ZrS2Br2 in C2/m
functional: rVV10
remark: without LO-TO splitting
highest zone-center phonon: 516 cm-1

Lu2C3N6 in R-3c
functional: r²SCAN
formation energy: -0.95 eV/atom